Calculated properties

We ran PBEsol on the Ti-V-Ru-Sn compound TiVRuSn (space group F-43m) and found that its lowest zone-centre optic mode frequency (negative when imaginary) is 196.4 cm⁻¹.